Simulation summary

r²SCAN gives tetragonal anhydrous zinc sulfate (#82) an energy of formation of -1.55 eV per atom. In experiments on ZnSO4 (orthorhombic, Pnma), the formation enthalpy is -978.2 kJ/mol (298 K).

r²SCAN predicts that tetragonal thorium oxide selenide (#129) has an energy of formation of -3.23 eV per atom.

r²SCAN predicts that MnPtSb (F-43m) has an energy of formation of -0.61 eV per atom.

r²SCAN gives orthorhombic Cs$_{2}$ZnTi$_{2}$O$_{6}$ (#20) an energy of formation of -2.65 eV per atom.

r²SCAN+rVV10 predicts that rhombohedral LiSc$_{2}$Po$_{2}$Te$_{2}$ (#166) has an energy of formation of -1.09 eV per atom.

optB86b-vdW predicts that hexagonal NaAs$_{4}$O$_{6}$Br (#191) has an energy of formation of -1.33 eV per atom.

GGA-PBE gives 1T-lithium titanium disulfide (#164) an energy of formation of -1.45 eV per atom.

r²SCAN+rVV10 gives LaNiGe (P4/nmm) an energy of formation of -0.72 eV per atom.